Computed values

Si(100)-(2×1) with the dangling bond of every dimer atom saturated by one Cl, surface Si atom (bonded to 4 Si, and to Ru of the adsorbate; 4.2 Å below the adsorbate-free surface's top heavy atom) beside reacted RuO4 (split into Ru (on Si) and 4 × O (on Si)), coverage 0.85 per nm² by r2SCAN ΔSCF on r2SCAN+rVV10 geometries (remark: its lab check passed, but had no case like this; other products may be lower) => Si 2p3/2 core-level binding energy (CLBE, from the surface's pre-adsorption vacuum level, aligned to one measured peak) 104.87 eV, Si 2p3/2 BE shift from the substrate signal -0.05 eV, Si 2p3/2 initial-state shift vs. the substrate line -0.09 eV, final-state relaxation term in BE(Si 2p3/2) − BE(substrate Si 2p3/2) 0.04 eV